Calculated properties

Q: What does r2SCAN give for an O atom (bonded to 1 In, 1 Ga and 2 Zn; 3.30 Å from the defect) at an O vacancy (charge +2; the missing O was bonded to 3 In and 1 Ga; nearest metals In at 2.2 Å, Ga at 2.4 Å, In at 2.4 Å, In at 2.6 Å and Ga at 3.4 Å) in glassy InGaZnO4 (remark: such values missed their lab check; a learned potential made the glass)?
A: The ¹⁷O quadrupole coupling constant (C_Q) is -3.37 MHz and the EFG asymmetry parameter η is 0.69.